Simulation summary

Formula & Symmetry & System & Method & Remark & Result \\
\hline
wurtzite BeO & P6_3mc & S_{O} defect, μi = μi(pure element) for every species & HSE06 & not checked against measurements & energy of formation for net charge -2 with the electron chemical potential at the VBM 24.15 eV \\
Rh(CH3C(O)CHC(CH2)O)(acac) adsorbed on Si-terminated MnP-type RhSi(011) (axes b < a < c) & - & acac: acetylacetonate & optB88-vdW//rev-vdW-DF2 & the same calculation in rev-vdW-DF2 missed its lab check & E_form using solid Rh and CH4, H2O and H2 gases as references 8.12 eV \\